DFT results

crystal & space group & theory & result \\
\hline
CaZnF5 & C2/c & r2SCAN & Zn–F nearest-neighbor distance 1.84 Å; Ca–F nearest-neighbor distance 2.23 Å \\
CaMg6Ag4 & P-6m2 & r2SCAN & Mg–Ag nearest-neighbor distance 2.71 Å; Ca–Mg nearest-neighbor distance 3.51 Å \\
CuAu6In & Amm2 & r2SCAN & Cu–Au nearest-neighbor distance 2.77 Å; Au–In nearest-neighbor distance 2.82 Å \\
Y2Pt8Sb & Amm2 & r2SCAN & Pt–Sb nearest-neighbor distance 2.42 Å; nearest-neighbour Pt–Pt distance 2.64 Å; Y–Pt nearest-neighbor distance 2.88 Å \\
AmRe3O12 & P63/m & r2SCAN & Re–O nearest-neighbor distance 1.70 Å; Am–O nearest-neighbor distance 2.44 Å \\
La3Rh2Ga4 & C2/m & r2SCAN & Rh–Ga nearest-neighbor distance 2.50 Å; La–Rh nearest-neighbor distance 3.05 Å; La–Ga nearest-neighbor distance 3.19 Å \\
Ba2Sr3Al5Sn & P-6m2 & r2SCAN & nearest-neighbour Al–Al distance 2.70 Å; Sr–Al nearest-neighbor distance 3.42 Å; Sr–Sn nearest-neighbor distance 3.42 Å; Ba–Al nearest-neighbor distance 3.66 Å \\
Cs2Cu3CoF10 & P-1 & r2SCAN+U & Cu–F nearest-neighbor distance 1.86 Å; Co–F nearest-neighbor distance 2.01 Å; Cs–F nearest-neighbor distance 2.89 Å \\